amorphous N₀.₄₆Si₀.₄₆H₀.₀₈ (mass density 2.984 g cm⁻³)
functional: r2SCAN+rVV10
remark: a learned potential made the glass
electronic dielectric constant: 5.76
static dielectric constant: 10.6

amorphous ZrO₂/B₂O₃-doped SiO₂ (16.8 mol% ZrO₂ and 5.3 mol% B₂O₃)
functional: r2SCAN+rVV10
remark: a learned potential made the glass
electronic dielectric constant: 2.43
static dielectric constant: 5.31

amorphous SiO₂-B₂O₃-P₂O₅ (23.1 mol% B₂O₃ and 12.9 mol% P₂O₅, balance SiO₂)
functional: r2SCAN+rVV10
remark: a learned potential made the glass
electronic dielectric constant: 2.16
static dielectric constant: 3.93

amorphous Si₀.₅₁Al₀.₃₄La₀.₁₅OxNy (N/(N+O) = 0.39)
functional: r2SCAN+rVV10
remark: a learned potential made the glass
electronic dielectric constant: 3.47
static dielectric constant: 10.5

amorphous Sn53Ga25In22 oxide
functional: r2SCAN+rVV10
remark: a learned potential made the glass
electronic dielectric constant: 4.18
static dielectric constant: 14.5

amorphous Ge₁₉Sb₂₇Se₅₄
functional: r2SCAN+rVV10
remark: a learned potential made the glass
electronic dielectric constant: 11.2
static dielectric constant: 25.2

amorphous Ga30Si11Te59
functional: r2SCAN+rVV10
remark: a learned potential made the glass
electronic dielectric constant: 9.78
static dielectric constant: 13.7

amorphous SiO₂-K₂O-P₂O₅ (20 mol% K₂O and 13.3 mol% P₂O₅, balance SiO₂)
functional: r2SCAN+rVV10
remark: a learned potential made the glass
electronic dielectric constant: 2.19
static dielectric constant: 5.66

amorphous Al₀.₅₃Mg₀.₄₇OxNy (N/(N+O) = 0.07)
functional: r2SCAN+rVV10
remark: a learned potential made the glass
electronic dielectric constant: 2.88
static dielectric constant: 9.27

amorphous Al₀.₃₇Si₀.₃₃B₀.₃OxNy (N/(N+O) = 0.24)
functional: r2SCAN+rVV10
remark: a learned potential made the glass
electronic dielectric constant: 2.77
static dielectric constant: 6.20

amorphous Al₀.₆₄La₀.₁₈Y₀.₁₈O₁.₅
functional: r2SCAN+rVV10
remark: a learned potential made the glass
electronic dielectric constant: 3.29
static dielectric constant: 13.4

amorphous Ti58Nb23Bi14Si5 oxide
functional: r2SCAN+rVV10
remark: a learned potential made the glass
electronic dielectric constant: 5.25
static dielectric constant: 33.4